First-principles data

According to r2SCAN+rVV10, BaEuI2Br2 (P2/c) has a mean atoms-in-molecules (AIM) charge on Ba of 1.55 e, a mean atoms-in-molecules (AIM) charge on Eu of 1.52 e, a mean atoms-in-molecules (AIM) charge on I of -0.74 e and a mean atoms-in-molecules (AIM) charge on Br of -0.80 e.
According to r2SCAN+rVV10, La3FeBi (P63/mmc) has an atomic volume of 28.5 Å³/atom.
At the r2SCAN level, Sc3Ni4Sn2Si2 (Immm) shows a CIE 1976 lightness of 77, a CIE a* of -3, a CIELAB b* of 2 and a C* (CIELAB color) of 4.
According to r2SCAN+rVV10, AsTe (P-3m1) has a DOS at the Fermi level (SOC included) of 0.03 per eV per atom.
According to r2SCAN, β-tridymite SiO2 (P63/mmc) has a modulus of elasticity in shear of 57.5 GPa, a tensile modulus of 154 GPa, a ν of 0.34, a density of 1.97 g/cm3, a bulk modulus (K) of 158 GPa and an elastic anisotropy index Aᵁ of 0.23. Experimentally, it has a density of 2.2 g/cm³ (high tridymite, high-temperature form). Experimentally, SiO2 (amorphous) has a shear modulus of 30 GPa (quartz fiber), a Young's modulus of 70 GPa (293 K) and a bulk modulus of 36.5 GPa (isothermal). Experimentally, SiO2 (amorphous, vitreous) has a Poisson's ratio of 0.17 (298 K).
At the r2SCAN level, AcAuSbH (P3m1) shows a splitting of the top two valence bands of 0.00 eV.
At the r2SCAN+rVV10 level, Ba2AlSbS5 (Pnma) shows a m_e* of 0.82 m_e.
According to r2SCAN, LaMg4Ag2 (Cmmm) has a resistivity–mean free path product along the worst axis of 15.7 ×10⁻¹⁶ Ω m².
According to r2SCAN, Ca2YMg5 (I4/mmm) has an optical absorption per unit volume of a small spherical particle in water between 400 and 700 nm of 24 μm²/μm³ and an optical absorption per unit volume of a small spherical particle in water between 700 and 1350 nm of 5.6 μm²/μm³.
At the r2SCAN+rVV10 level, ordered CoSe0.5S1.5 (P-3m1) shows a mean atoms-in-molecules (AIM) charge on Co of 0.69 e, a mean atoms-in-molecules (AIM) charge on Se of -0.12 e and a mean atoms-in-molecules (AIM) charge on S of -0.42 e.
According to r2SCAN, Ag6Au5Zn (C2/m) has an Im ε_inter at ħω = 3 eV of 4.5 and an Im ε_inter at ħω = 5 eV of 4.2.
At the r2SCAN level, ordered YAlGe0.5Si0.5 (Amm2) shows an elastic constant C11 of 201 GPa, an elastic constant C12 of 34.2 GPa, an elastic constant C13 of 40.0 GPa, an elastic constant C22 of 182 GPa, an elastic constant C23 of 60.6 GPa and an elastic constant C33 of 163 GPa.